Calculated properties

r2SCAN meta-GGA run on Ta2W2Se7Te (space group Pm, No. 6) finished: density of states within about 0.4 eV of the Fermi level = 0.421 states/eV per atom
GGA-PBEsol run on PtCoO2 (space group R-3m), Ga substituting for Pt, 1 in 7 (remark: doubtful) finished: density of states within about 0.4 eV of the Fermi level = 0.266 states/eV per atom
GGA-PBEsol run on MnFe2Al (space group F-43m, No. 216), neutral vacant Mn site (VMn), supercell of 32 atoms (remark: doubtful) finished: density of states within about 0.4 eV of the Fermi level = 0.879 states/eV per atom, spin polarisation near the Fermi level = 20.31 %, net spin moment of the cell = 15.1 μB, largest spin moment on one atom = 2.290 μB
HSE06 hybrid DFT run on Sc2Ir3Ga (space group P-3m1, No. 164), In substitutional on Ga (InGa), 1 out of 6 (remark: doubtful) finished: density of states within about 0.4 eV of the Fermi level = 0.092 states/eV per atom
r2SCAN+rVV10 run on Zr5Pb3As (space group P63/mcm, No. 193), neutral vacant Zr site (VZr) (8-fold site), supercell of 36 atoms finished: density of states within about 0.4 eV of the Fermi level = 0.548 states/eV per atom
vdW-DF-cx run on Mg8AuAl2 (space group Immm), neutral H interstitial, 44-atom cell finished: density of states within about 0.4 eV of the Fermi level = 0.337 states/eV per atom
vdW-DF-cx run on TaSi2 (space group P3112), Ti substituting for Si, 1 in 18 finished: density of states within about 0.4 eV of the Fermi level = 0.339 states/eV per atom
SCAN run on V6Ga2CN (space group C2/m, No. 12) finished: density of states within about 0.4 eV of the Fermi level = 0.675 states/eV per atom
optB88-vdW run on Hf2BTe (space group R-3m), neutral Te vacancy, 28-atom cell finished: density of states within about 0.4 eV of the Fermi level = 0.411 states/eV per atom
TM run on La5Zn2Sn (space group I4/mcm, No. 140) finished: density of states within about 0.4 eV of the Fermi level = 1.227 states/eV per atom
r2SCAN+rVV10 run on NbCu4 (space group I4/m) finished: density of states within about 0.4 eV of the Fermi level = 0.557 states/eV per atom
GGA-PBEsol run on BaMnNiP2 (space group I-4m2) finished: density of states within about 0.4 eV of the Fermi level = 0.612 states/eV per atom
r2SCAN meta-GGA run on Nb3ZnIn2 (space group P4/mmm, No. 123) finished: density of states within about 0.4 eV of the Fermi level = 0.434 states/eV per atom
BEEF-vdW run on Sc4Pt2PdAg (space group R-3m), neutral Sc-on-Ag antisite, 32-atom cell finished: density of states within about 0.4 eV of the Fermi level = 0.914 states/eV per atom
GGA-PBEsol run on Mg14MnBi (space group P-6m2, No. 187), neutral native Mn interstitial (Mn_i), supercell of 32 atoms finished: density of states within about 0.4 eV of the Fermi level = 0.506 states/eV per atom, largest spin moment on one atom = 3.721 μB
GGA-PBEsol run on Ti3Pd5 (space group P4/mmm, No. 123), Cd substitutional on Pd (CdPd) (next to 5 Pd and 5 Ti), dopant: Cd, 10% finished: density of states within about 0.4 eV of the Fermi level = 0.810 states/eV per atom
r2SCAN meta-GGA run on Sr4Pd6Cu2SnSb7 (space group P1, No. 1), near pair finished: density of states within about 0.4 eV of the Fermi level = 0.403 states/eV per atom
r2SCAN meta-GGA run on La3Pt2Pd2Ge4 (space group Immm, No. 71), neutral Pt antisite on the Ge site (PtGe) (3-fold site), supercell of 33 atoms finished: density of states within about 0.4 eV of the Fermi level = 0.608 states/eV per atom
r2SCAN meta-GGA run on Sc3ZnO (space group P63/m, No. 176), neutral C interstitial (C_i), supercell of 30 atoms finished: density of states within about 0.4 eV of the Fermi level = 0.691 states/eV per atom
GGA-PBEsol run on La2Ir2Ni (space group C2/m, No. 12), neutral vacant Ir site (VIr), supercell of 30 atoms finished: density of states within about 0.4 eV of the Fermi level = 0.710 states/eV per atom
HSE12s run on NiCo2Pt (space group P3m1, No. 156) finished: density of states within about 0.4 eV of the Fermi level = 0.407 states/eV per atom, spin polarisation near the Fermi level = -44.73 %, largest spin moment on one atom = 2.180 μB
r2SCAN+SOC run on TaPt4Zn3 (space group P4/mmm, No. 123), neutral Pt antisite on the Zn site (PtZn) (site 2 of 2), supercell of 32 atoms finished: density of states within about 0.4 eV of the Fermi level = 0.366 states/eV per atom
HSEsol run on Pd3In (space group Pm-3m, No. 221) finished: density of states within about 0.4 eV of the Fermi level = 0.538 states/eV per atom
DFT-LDA run on Zr2InC (space group R-3m), Sn substituting for In, 1 in 7 finished: density of states within about 0.4 eV of the Fermi level = 0.335 states/eV per atom
r2SCAN meta-GGA run on ZrCoPt2 (space group I4/mmm, No. 139), neutral vacant Zr site (VZr), supercell of 36 atoms finished: density of states within about 0.4 eV of the Fermi level = 0.506 states/eV per atom, spin polarisation near the Fermi level = -28.39 %, net spin moment of the cell = 16.43 μB, largest spin moment on one atom = 2.068 μB
GGA-PBEsol run on Ag2Cu (space group P3m1, No. 156) finished: density of states within about 0.4 eV of the Fermi level = 0.272 states/eV per atom
r2SCAN+rVV10 run on Ca3Cu7MgZn (space group R-3m, No. 166) finished: density of states within about 0.4 eV of the Fermi level = 0.464 states/eV per atom
rev-vdW-DF2 run on Ta7Mo (space group Cmmm, No. 65) finished: density of states within about 0.4 eV of the Fermi level = 1.193 states/eV per atom
HSE06 hybrid DFT run on Ta2SnSe4 (space group Cm, No. 8), neutral vacant Se site (VSe) (3-fold site), supercell of 35 atoms finished: density of states within about 0.4 eV of the Fermi level = 0.255 states/eV per atom
GGA-PBEsol run on MgLa2InN (space group P4/mmm, No. 123) finished: density of states within about 0.4 eV of the Fermi level = 0.475 states/eV per atom
GGA-PBEsol run on Co5Ag2Cu (space group P3m1), Cd substituting for Ag (next to 6 Ag and 6 Co), 25% Cd finished: density of states within about 0.4 eV of the Fermi level = 0.890 states/eV per atom, spin polarisation near the Fermi level = -58.08 %, net spin moment of the cell = 16.06 μB, largest spin moment on one atom = 1.698 μB
DFT-LDA run on Sc5C (space group R-3m, No. 166) finished: density of states within about 0.4 eV of the Fermi level = 1.369 states/eV per atom